Calculated properties

PET-OMat-S (machine-learned potential) run on ordered K0.5Na0.5LiSe (space group P4mm, #99) finished: c44 = 13.08 GPa, VRH Poisson's ratio = 0.257, v_L (polycrystal) = 3.783 km s⁻¹, aggregate shear-wave velocity V_S = 2.165 km s⁻¹, elastic Debye temperature θ_D = 251.9 K